DFT results

orthorhombic AlGa4PN4 (Imm2) | DFT (PBE) | energy of mixing ΔE_mix (reference states: Ga4AlP5 and Ga4AlN5, both in space group Imm2): 167.0 meV per atom